1. AlN (aluminum nitride) (No. 186), ordered alloy formed by replacing 1 out of every 8 Al atoms with Ga, wurtzite structure, neutral Al7GaN8 cell of symmetry P3m1, in tension along [0001], other stresses relaxed: DFT (r2SCAN) smallest aluminum–nitrogen separation at maximum stress between atoms that were neighbours at zero strain 1.89 angstrom, max. Al-N interatomic distance at max. stress (zero-strain neighbor list) 2.24 angstrom, smallest gallium–nitrogen separation at maximum stress between atoms that were neighbours at zero strain 1.95 angstrom, max. Ga-N interatomic distance at max. stress (zero-strain neighbor list) 2.28 angstrom